When an isolated sheet of In2SeS (P-3m1) (2L) is calculated with revPBE+D3(BJ), the cleavage energy is 0.4 J/m^2.

When the (010) surface of Ge5STe4 (Cm) (film 6.2 angstroms in thickness) is calculated with DFT-LDA (remark: doubtful: it includes the strain energy of another functional's geometry), the specific surface energy is 0.5 J/m^2.

We ran DFT (PBEsol) on the (110) surface of RuNiAl2 (P4/mmm) (film 6.3 angstroms in thickness) and found that its work function Φ is 4.9 eV.

When a Sb-on-Pb substitution (next to 5 S and 1 Te) in Pb7S5Te2 (P-1) (site fraction 1/14) is calculated with r2SCAN meta-GGA, the substitution energy E_sub is 1.6 eV.

When the (010) surface of FeCoNi (Imm2) (film 7.0 angstroms in thickness) is calculated with DFT-LDA, the net magnetization is 1.5 Bohr magnetons per atom.

When the (100) surface of TiNiGe2 (Pmn2_1) (film 5.8 angstroms in thickness) is calculated with r2SCAN meta-GGA, the density of states N(E) averaged over approximately E_F ± 0.2 eV is 0.732 states/eV per atom.

We ran HSE06@PBE on the (11-20) surface of GaBAsSb (R3m) (film 7.6 angstroms in thickness) and found that its theoretical direct band gap is 1.585 eV.

We ran BLYP on an isolated sheet of WMoS4 and found that its VBM depth below vacuum is 5.6 eV.

We ran PET-MAD-S 1.6 (machine-learned potential) on Mg2Zn2H5F3 (Cm) and found that its shear modulus (VRH average) is 26.84 GPa, its E_Hill is 71.74 GPa, its highest Gamma-point phonon wavenumber of the calculated cell is 1579 cm-1, its Poisson's ratio ν_H in the Hill approximation is 0.336, its longitudinal wave velocity of the polycrystalline aggregate is 5.720 km s⁻¹ and its shear sound speed (polycrystalline) is 2.841 km s⁻¹.

When a neutral C interstitial in Ta4Co2N (Fd-3m) (simulation box of 28 atoms) is calculated with r2SCAN meta-GGA, the density of states N(E) averaged over approximately E_F ± 0.4 eV is 0.693 states/eV per atom, the spin polarization near the Fermi level is -17.54 %, the net spin magnetization integrated over the cell is 8.475 μ_B and the highest spin moment of any atom is 1.288 μ_B.

We ran DFT (PBEsol) on Cd3S2Se (Imm2) and found that its theoretical largest spacing between adjacent energy levels near the Fermi level is 0.762 eV and its theoretical occupied-unoccupied gap is 0.762 eV.

When In4SbAs3 (P-43m) is calculated with DFT (PBE) (remark: doubtful: the k-mesh, or the interpolation on it, may be too coarse), the Debye characteristic temperature from elastic data is 189.6 K.